LDA run on (100) NpIr2Si2 surface in P4/nmm, d_slab = 8.2 Å (remark: not the ground state) finished: net magnetic moment μ = 0.74 μ_B/atom
HSE06 run on Mn3Ga2Al2 in C2/m, (100) surface, 8.1 Å film finished: net magnetic moment μ = 1.58 μ_B/atom